Calculated properties

crystal & symmetry & system & theory & remark & result & observed \\
\hline
cubic zinc-blende AlN with 4.17% of the cations substituted by B and 4.17% by Y & - & zero external stress, random alloy modelled by one Al$_{44}$B$_2$Y$_2$N$_{48}$ SQS & DFT-PBEsol & not checked against measurements & a 4.382 Å & - \\
rock salt GaN with Li on 2.08% of the cation sites and Hf on 4.17% of the cation sites & - & stress-free, one quasi-random Ga45Hf2LiN48 cell & DFT (LDA) & not checked against measurements & a 4.203 Å & - \\
zirconium(IV) carbide (ZrC) & Fm$\bar{3}$m, #225 & - & RPBE & - & lattice constant a 4.734 Å & a = 4.67 Å (face-centred cubic) \\
cubic zinc-blende ZnO with 8.33% of the cations substituted by Na and 8.33% by Al & - & zero external stress, random alloy modelled by one Zn$_{40}$Na$_4$Al$_4$O$_{48}$ SQS & r2SCAN+rVV10 & not checked against measurements & a 4.548 Å & - \\
cubic zinc-blende AlN with 25% of the cations substituted by Be and 25% by Hf & - & zero external stress, random alloy modelled by one Al$_{24}$Be$_{12}$Hf$_{12}$N$_{48}$ SQS & r2SCAN+rVV10 & not checked against measurements & a 4.427 Å & - \\
wurtzite GaN co-doped with Zn (8.33% of cation sites) and Hf (8.33% of cation sites) & - & (0001)-oriented film at +2% biaxial strain, single Ga$_{40}$Zn$_4$Hf$_4$N$_{48}$ special quasirandom structure & DFT-PBEsol & not checked against measurements & a 3.288 Å; c-axis lattice parameter 5.133 Å & - \\
Be/Zr co-substituted AlN in the layered hexagonal phase, kept flat, with cation-site fractions of 12.5% and 12.5%, respectively & - & zero external stress, random alloy modelled by one Al$_{36}$Be$_6$Zr$_6$N$_{48}$ SQS & DFT-PBEsol & not checked against measurements & a 3.318 Å; c-axis lattice parameter 4.277 Å & - \\
Ga/Lu co-substituted AlN in the layered hexagonal phase, kept flat, with cation-site fractions of 12.5% and 12.5%, respectively & - & zero external stress, random alloy modelled by one Al$_{36}$Ga$_6$Lu$_6$N$_{48}$ SQS & DFT (LDA) & not checked against measurements & a 3.357 Å; c-axis lattice parameter 4.247 Å & - \\
wurtzite AlN co-doped with 25% Mg and 25% Hf on the cation sublattice, with the dopants filling adjacent basal planes one after another & - & Al$_{24}$Mg$_{12}$Hf$_{12}$N$_{48}$ supercell, cell shape and volume relaxed to zero stress & DFT-HSE06 & not checked against measurements & a 3.272 Å; c-axis lattice parameter 5.227 Å & - \\
layered hexagonal (held flat) AlN with O on 6.25% of the anion sites and compensating vacancies on 2.08% of the cation sites & - & clamped to the wurtzite phase's (0001) plane at +3% biaxial strain, Al47N45O3 cell & DFT-r2SCAN & not checked against measurements & a 3.201 Å; c-axis lattice parameter 4.245 Å & - \\
(In, Ta) co-doped BaZrO$_3$ perovskite (1 In and 1 Ta on Zr sites per 8 f.u.) & - & lowest-energy configuration found, zero stress, space group P$\bar{1}$, pseudocubic axes with a ≤ b ≤ c & DFT (LDA) & not checked against measurements; its symmetry isn't settled & lattice constant a 4.124 Å; b 4.138 Å; c-axis lattice constant 4.146 Å; volume per formula unit 70.74 Å³; average M–X–M angle between connected octahedra 172.5 ° & - \\
NaCl-type ZnO with Y on 12.5% of cation sites, compensated by 6.25% cation-site vacancies & - & zero external stress, random alloy modelled by one Zn$_{39}$Y$_6$O$_{48}$ SQS & DFT-r2SCAN & not checked against measurements & a 4.355 Å & - \\
layered hexagonal (held flat) Al0.67Sc0.33N with C on 4.17% of the anion sites and O on 4.17% of the anion sites & - & stress-free, one quasi-random Al32Sc16C2N44O2 cell & r2SCAN+rVV10 & not checked against measurements & a 3.423 Å; c-axis lattice parameter 4.326 Å & - \\
rock-salt MgO with 1 Zr on Mg sites and 1 Mg vacancy in a 16-formula-unit supercell & - & lowest-energy configuration found, zero stress, space group I4/mmm, pseudocubic axes with a ≤ b ≤ c & r2SCAN+rVV10 & not checked against measurements & lattice constant a 4.217 Å; b 4.217 Å; c-axis lattice constant 4.252 Å; volume per formula unit 18.91 Å³ & - \\
rocksalt-structured AlN with 8.33% of its cation sites taken by Li and 16.7% by Hf & - & zero external stress, random alloy modelled by one Al$_{36}$Hf$_8$Li$_4$N$_{48}$ SQS & DFT (LDA) & not checked against measurements & a 4.139 Å & - \\
cubic zinc-blende AlN with 8.33% of the cations substituted by Be and 8.33% by Ge & - & zero external stress, random alloy modelled by one Al$_{40}$Be$_4$Ge$_4$N$_{48}$ SQS & r2SCAN+rVV10 & not checked against measurements & a 4.342 Å & - \\
cubic zinc-blende AlN with 25% of the cations substituted by Ca and 25% by Sn & - & zero external stress, random alloy modelled by one Al$_{24}$Ca$_{12}$Sn$_{12}$N$_{48}$ SQS & DFT (LDA) & not checked against measurements & a 4.680 Å & - \\
wurtzite GaN with Li on 16.7% of the cation sites and Ta on 16.7% of the cation sites & - & stress-free, one quasi-random Ga32Li8Ta8N48 cell & DFT (LDA) & not checked against measurements & a 3.231 Å; c-axis lattice parameter 5.068 Å & - \\
layered hexagonal AlN doped with 8.33 cat% Y, held flat & - & in-plane lattice fixed to that of wurtzite (0001) at 0% biaxial strain, one Al$_{44}$Y$_4$N$_{48}$ special quasirandom structure & DFT-PBEsol & not checked against measurements & a 3.174 Å; c-axis lattice parameter 4.505 Å & - \\
perovskite BaZrO3 with 1 Mg for Zr and 1 O vacancy in 8 formula units & - & lowest arrangement found, stress-free, space group P4mm, pseudocubic axes a ≤ b ≤ c & r2SCAN+rVV10 & not checked against measurements; its symmetry isn't settled & lattice constant a 4.175 Å; b 4.175 Å; c-axis lattice constant 4.194 Å; volume per formula unit 73.11 Å³; average M–X–M angle between connected octahedra 175.4 ° & - \\
perovskite LaLuO3 & - & (110) film at 0% biaxial strain, space group P-1, pseudocubic axes a ≤ b & r2SCAN+rVV10 & not checked against measurements & lattice constant a 4.149 Å; b 4.150 Å; c-axis lattice constant 4.150 Å; volume per formula unit 71.45 Å³; average M–X–M angle between connected octahedra 143.1 °; largest departure of a unit-cell angle from 90° 0.8 ° & - \\
rock salt Zn0.67Mg0.33O with La on 12.5% of the cation sites and compensating vacancies on 6.25% of the cation sites & - & stress-free, one quasi-random Zn23Mg16La6O48 cell & r2SCAN+rVV10 & not checked against measurements & a 4.407 Å & - \\
Na/F co-doped BaZrO$_3$ perovskite (1 Na replacing Ba and 1 F replacing O per 8 f.u.) & - & energetically lowest arrangement found, zero-stress geometry, Amm2, pseudocubic a ≤ b ≤ c (a shortest, c longest) & r2SCAN+rVV10 & not checked against measurements & lattice constant a 4.177 Å; b 4.177 Å; c-axis lattice constant 4.200 Å; volume per formula unit 73.29 Å³; average M–X–M angle between connected octahedra 172.8 ° & - \\
Zn/La co-doped SrHfO$_3$ perovskite (1 Zn replacing Hf and 2 La replacing Sr per 8 f.u.) & - & lowest-energy configuration found, zero stress, space group P1, pseudocubic axes with a ≤ b ≤ c & DFT-PBEsol & not checked against measurements & lattice constant a 4.055 Å; b 4.064 Å; c-axis lattice constant 4.065 Å; volume per formula unit 66.98 Å³; average M–X–M angle between connected octahedra 154.0 °; largest departure of a unit-cell angle from 90° 0.7 ° & - \\